Simulation summary

Crystal & System & Theory & Remark & Result \\
\hline
F on O's site in amorphous InGaZnO4 of low density (5.53 g/cm³) & at an O site originally bonded to In at 2.13 Å, In at 2.16 Å, In at 2.22 Å, In at 2.34 Å, Fermi level at the conduction band minimum, against ½F2 and ½O2 & DFT-r2SCAN & a learned potential made the glass; not checked against measurements; one site in one model; the ion has left its site, so it's more like an interstitial near a neutral vacancy; includes a lasting rearrangement of the glass & formation energy (charge -1) -0.26 eV \\
CH3CH2O on Mo(110) & - & r2SCAN+rVV10//rev-vdW-DF2 & the same calculation in rev-vdW-DF2 missed its lab check & formation energy (against CH4(g), H2O(g) and H2(g)) -0.14 eV \\
CCHCHCHC adsorbed on Ru(0001) & - & r2SCAN+rVV10//rev-vdW-DF2 & the same calculation in rev-vdW-DF2 missed its lab check & formation energy (against CH4(g) and H2(g)) 4.27 eV \\
CH2CHCH on Ir(111) & - & optB88-vdW//rev-vdW-DF2 & the same calculation in rev-vdW-DF2 missed its lab check & formation energy (against CH4(g) and H2(g)) 2.10 eV \\